## gamma-InSe (space group R3m), -3% uniaxial strain along [1-100], other dimensions held
evGW@r²SCAN results
calculated minimum direct band gap: 1.784 eV
experimental value: unstrained InSe (rhombohedral, R3m): smallest direct gap = 1.35 eV

## tetragonal LaPt$_2$Al$_2$B (space group No. 123)
PBEsol results
compression modulus: 137 GPa

## Ge7Sn3 (space group Imm2)
HSE06 results
V/N: 26 A^3/atom

## hexagonal LaIr$_3$Pt$_2$ (space group No. 191)
LDA results
electronic DOS in a window of about ±0.2 eV centered on the Fermi energy: 0.826 states/eV per atom

## hexagonal Ba$_3$B$_2$Ti$_3$O$_{12}$ (space group No. 189), +1.6% isotropic strain within the (0001) plane
PBEsol results
calculated E$_{gap}$: 2.3 eV

## rhombohedral La$_2$SH$_4$ (space group No. 166)
r²SCAN+SOC results
ΔE$_f$: -1.2 eV per atom

## rhombohedral HfTeH$_2$ (space group No. 160)
vdW-DF-cx results
remark: without LO-TO splitting
highest Γ-point phonon frequency: 1297 cm-1

## Au2AgIn (space group I-4m2)
WC results
electronic DOS in a window of about ±0.2 eV centered on the Fermi energy: 0.290 states/eV per atom
avg. Fermi velocity v$_F$: 11.21 10⁵ m/s

## Ta5Pt (space group Cmmm)
r2SCAN results
elastic-constant Debye temperature T$_D$: 264.4 K

## MoTaC2 (space group P63/mmc)
PBEsol results
compression modulus: 342 GPa

## Ta2MoWN4 (space group Amm2)
PBEsol results
compression modulus: 374 GPa

## BeO (space group P42/mnm), +2.4% biaxial strain in the (100) plane
RS-DDH results
calculated minimum direct band gap: 10.20 eV
experimental value: unstrained BeO (wurtzite, P63mc): band gap = 10.5 eV (approximate value)

## rhombohedral LaIrH$_6$ (space group No. 166), +2.4% isotropic strain within the (11$\bar{2}$0) plane
PBEsol results
calculated E$_{gap}$: 2.1 eV

## monoclinic CoSi (space group No. 14)
PBEsol results
V/N: 11 A^3/atom

## orthorhombic MgGeZn$_2$SO$_3$ (space group No. 25)
HSE06 results
ΔE$_f$: -1.4 eV per atom

## tetragonal Ga$_2$S$_2$Te (space group No. 109)
r2SCAN results
isotropic shear modulus μ (Hill approximation): 22.82 GPa
VRH Young's modulus: 54.67 GPa
elastic constant C$_{11}$: 66.54 GPa
elastic constant C$_{12}$: 12.09 GPa
elastic constant C$_{13}$: 14.85 GPa
elastic constant C$_{33}$: 55.39 GPa

## cubic OsSi$_2$ (space group No. 225)
AM05 results
remark: without LO-TO splitting
highest Γ-point phonon frequency: 299 cm-1

## hexagonal SrPdSb (space group No. 187)
LDA results
elastic constant C$_{13}$: 45.21 GPa
elastic constant C$_{33}$: 49.81 GPa
elastic constant C$_{44}$: 28.87 GPa
polycrystalline Poisson's ratio ν (Hill average): 0.324
speed of sound (longitudinal, polycrystalline): 3.720 km/s
speed of sound (shear waves, polycrystal): 1.899 km/s

## tetragonal W$_5$Fe (space group No. 123)
PBEsol results
remark: without LO-TO splitting
highest Γ-point phonon frequency: 234 cm-1

## Ag2Zn (space group I4/mmm), +2.4% biaxial strain in the (100) plane, other dimensions held
MACE-MPA-0 (machine-learned potential) results
strain energy: 9.571 meV atom⁻¹
mean in-plane normal stress in the tension-positive convention: 3.546 GPa

## NbRuP (space group F-43m)
PBEsol results
remark: doubtful: the gap is so narrow that the bands may be inverted
direction-averaged hole mass m$_h$ (harmonic mean): 0.624 m₀

## tetragonal TiMo$_3$ (space group No. 123)
OFR2 results
ΔE$_f$: -0.1 eV per atom

## monoclinic In$_2$SSe$_2$ (space group No. 9)
PET-OMAD-S+D3(BJ) (machine-learned potential) results
wavenumber of the lowest-lying optical phonon at the Brillouin zone centre (negative if imaginary): 37.29 cm-1

## rhombohedral B$_3$Al$_2$As$_4$Sb (space group No. 160)
r2SCAN results
ΔE$_f$: 0.0 eV per atom